DFT results

Os2Al3-type Ru2Al3(110) with one C adatom per surface cell, slab cell with in-plane area A = 155 Å^2 by DFT (r2SCAN) => average Ru–C bond length between deposited atoms and the substrate 1.84 Å
HfZrO4 (Cmmm), interstitial Ta by DD-RSH-CAM (remark: a lower state may be missing; this method missed its lab check) => highest thermodynamically stable charge state 5 e
the reaction SiH2SiH2* → 2 SiH2* on Si-terminated CoSi2(111) by rev-vdW-DF2 (remark: not checked against measurements; a bond is so stretched that an adsorbate may be little more than its pieces) => reaction energy for separately adsorbed reactants and products -0.06 eV
5-layer stack of InSe in AbbA CaaC AbbA CaaC AbbA stacking, site letters run upward through the stack, cations lowercase and anions uppercase by r²SCAN+rVV10 (remark: not checked against measurements) => site-averaged electrostatic potential difference φ_5 − φ_4 (layers indexed bottom to top) -16.2 mV, interlayer charge transfer (electrons moving from layer 4 up to layer 5) 0.45 ×10¹² cm⁻²
gaseous AlH2(NMe2) by PBE0-D3(BJ) => Al-L bond length (L bound through H) 1.583 Å, Al-L bond length (L bound through N) 1.771 Å, q(Al) of the central atom, IAO 0.81 e, Bader charge of the central Al atom 2.27 e
non-crystalline In-Ga oxide of metal composition In:Ga = 1:1, Ga atom (bonded to 5 O at 1.90 to 1.99 Å), quenched, defect-free, sample ID 2 by LAK on r²SCAN geometries (remark: such values missed their lab check; a learned potential made the glass) => ⁷¹Ga quadrupolar coupling constant C_Q 14.0 MHz
aqueous-phase complexation reaction Zr(OH)4(H2O)2 + C2H6O2 ⇌ Zr(C2H5O2)(OH)3(H2O) + 2 H2O, ligand, in any protonation state: ethylene glycol by ωB97M-V/SMD//B3LYP-D4 with no outer waters (remark: not checked against measurements, and ωB97M-V/SMD's mean absolute error on binding constants is 8.1 log units) => decimal logarithm of the equilibrium constant K at 25 °C 1.1, standard molar Gibbs energy of reaction at 25 °C -6.4 kJ/mol
SrPd2Si2 (I4/mmm, tetragonal), after r2SCAN structural relaxation by LAK + Boltzmann transport with a constant mean free path (remark: not checked against measurements) => [ρ(B) − ρ(0)]/ρ(0) (orbital, B ⊥ J, mean of three axes, Bλ = 100 T nm) 1.2 %, [ρ(B) − ρ(0)]/ρ(0) (orbital, B ⊥ J, mean of three axes, Bλ = 1000 T nm) 33 %, ordinary (orbital) longitudinal magnetoresistance averaged over three axes at a field–mean-free-path product of 100 T nm 0.71 %, ordinary (orbital) longitudinal magnetoresistance averaged over three axes at a field–mean-free-path product of 1000 T nm 17 %
fluorinated α-Al2O3(0001), with 15.3 bridging F per nm², recoil ejection of O from the surface, O atom 2.07 Å below the topmost atom, with 4 O-Al bonds to the surface, recoil along the outward surface normal, 1.37 nm² cell, 0 K by r²SCAN molecular dynamics (remark: not checked against measurements; it probably has to squeeze past another atom; from the kinematics of one elastic head-on hit from behind, so not a sputtering threshold) => lowest helium ion kinetic energy that can impart the threshold recoil 35.4 eV, lowest neon ion kinetic energy that can impart the threshold recoil 22.9 eV, lowest argon ion kinetic energy that can impart the threshold recoil 27.7 eV, lowest krypton ion kinetic energy that can impart the threshold recoil 42.0 eV, lowest xenon ion kinetic energy that can impart the threshold recoil 58.4 eV, critical electron-beam energy for recoil ejection 145 keV
the reaction Ni(CH2CCH2)* → Ni* + CH2CCH2* on Si-terminated NiSi2(111) by harmonic transition-state theory on r²SCAN+rVV10//rev-vdW-DF2 (remark: the same calculation in rev-vdW-DF2 missed its lab check on barriers; the saddle has no imaginary mode on a rigid slab) => log10 of the forward rate constant in s⁻¹ at 200 °C 9.5, log10 of the forward rate constant in s⁻¹ at 300 °C 10.1, log10 of the forward rate constant in s⁻¹ at 400 °C 10.5, log10 of the reverse rate coefficient in s⁻¹ per surface site at 300 °C, for unit coverages of the reacting species 6.8
gaseous H2O2 by PBE0-D3(BJ) => r(O–H) 0.96 Å, O-O distance 1.43 Å
reaction C6H6* → cyclo[CCHCHCHCHCH]* + H* on Si-terminated C49-TiSi2(021) (axes a < c < b) by rev-vdW-DF2 (remark: not checked against measurements) => reaction energy for separately adsorbed reactants and products -0.36 eV
gaseous ZrF4(OMe2), name: (dimethyl ether)tetrafluorozirconium by binary-encounter-Bethe (BEB) theory on Hartree-Fock orbitals with an ωB97M-V threshold (remark: not checked against measurements; Hartree-Fock's electronic state may differ from DFT's) => peak total electron-impact ionisation cross-section 13.3 Å², incident electron energy at maximum ionization cross section 106 eV
CHC* → C2* + H* on Si-terminated HfSi(210) (b < c < a) by optB88-vdW//rev-vdW-DF2 (remark: not checked against measurements) => reaction energy for separately adsorbed reactants and products 0.20 eV
the reaction CH3CH(CH3)CH3* → CH3CH(CH2)CH3* + H* on Al-terminated Al3Ti(110) by harmonic transition-state theory on RPBE//rev-vdW-DF2 (remark: the reactant is unbound in this method, so this means little) => log10 of the forward rate constant in s⁻¹ at 200 °C -6.3, log10 of the forward rate constant in s⁻¹ at 300 °C -3.1, log10 of the forward rate constant in s⁻¹ at 400 °C -0.8
gaseous OsOF, name: fluorooxoosmium by ωB97M-V//ωB97X-D3(BJ) (remark: a ground state's spin is unsure; spin-contaminated) => energy change of the cation on relaxation from the neutral geometry -0.09 eV